Computed values

When Mg2 Ni1 Sc1 (Cmcm, #63) is calculated with DFT-r2SCAN, the ΔE_f is -0.24 eV/atom.